Calculated properties

| Compound | Symmetry | System | Method | Result |
|---|---|---|---|---|
| ordered In0.5Ga0.5Sb | #21 | - | r2SCAN | a 3.169 Å; cell length b 24.05 Å; c-axis length 8.056 Å |
| Al4IrYSi2 | #123 | - | r2SCAN | a 4.167 Å; c-axis length 8.137 Å |
| PNO | Cc | As substituting for N, 12.5% As | HSE06 | a 6.775 Å; cell length b 6.823 Å; c-axis length 4.633 Å; mean distance between the dopant and its 2 nearest neighbours 2.187 Å; ΔV/V (per-atom volumes) 6.445 % |
| AlGa5P4Sb2 | #25 | selenium atom occupying an antimony lattice site (SeSb), 1 out of 8 | r2SCAN | a 3.999 Å; cell length b 12.11 Å; c-axis length 5.639 Å; mean distance between the dopant and its 4 nearest neighbours 2.557 Å; ΔV/V (per-atom volumes) -0.679 % |